SrYScTe4 in Pnma, #62 by r2SCAN+rVV10 => bulk modulus 47 GPa
B in Pnnm, #58 by AMSET without the carriers' screening of phonons (r2SCAN's bands fitted to HSE06's, with spin-orbit coupling) => AMSET-calculated hole mobility μh at 900 K 35 cm² V⁻¹ s⁻¹, maximum p-type power factor at 900 K from AMSET 68.7 μW/(cm K²), S (AMSET, p = 10¹⁹ cm⁻³, T = 900 K) 537 uV/K, ZT_max (p-type, T = 900 K, κph assumed) 2.04, AMSET-calculated p-type mobility at 900 K along the axis with the second-highest mobility 17 cm² V⁻¹ s⁻¹, intrinsic hole–polar-phonon scattering rate at 900 K 58.4 per ps